Cu4Sc2YMg [R-3m, No. 166], Cu-site Ag (Ag_Cu) (11-fold site), substitution level 1/16 | BEEF-vdW | density of states within about 0.4 eV of the Fermi energy: 0.714 states/eV per atom
AlWNb2C2 [P63mc, No. 186], neutral vacant C site (Va_C) (next to 3 Nb and 3 W), 48-atom host supercell | OFR2 | density of states within about 0.4 eV of the Fermi energy: 0.380 states/eV per atom
AlB2-type zirconium boride [P6/mmm, No. 191], Zr-site Fe (Fe_Zr), substitution level 1/8 | GGA-PBEsol | density of states within about 0.4 eV of the Fermi energy: 0.193 states/eV per atom | spin polarisation near the Fermi level: -6.80 % | total magnetization of the cell: 2.828 Bohr magnetons | largest atomic spin magnetic moment: 2.559 Bohr magnetons
Al5Co2 [P63/mmc, No. 194] | SOGGA | density of states within about 0.4 eV of the Fermi energy: 0.290 states/eV per atom
AlInZrHf [P4mm, No. 99], Al-site Fe (Fe_Al), substitution level 1/8 | r²SCAN | density of states within about 0.4 eV of the Fermi energy: 0.662 states/eV per atom | spin polarisation near the Fermi level: 7.24 % | largest atomic spin magnetic moment: 2.582 Bohr magnetons
CrNaF6 [R-3, No. 148] | MVS | density of states within about 0.4 eV of the Fermi energy: 0.520 states/eV per atom | spin polarisation near the Fermi level: 100 % | largest atomic spin magnetic moment: 1.079 Bohr magnetons
Sr2Au3Ga [Pmm2], neutral Au vacancy (next to 1 Au and 2 Ga), 24-atom cell | LDA | density of states within about 0.4 eV of the Fermi energy: 0.522 states/eV per atom
Sn4Rh [C2/m, No. 12], neutral vacant Sn site (Va_Sn), 30-atom host supercell | HSEsol | density of states within about 0.4 eV of the Fermi energy: 0.377 states/eV per atom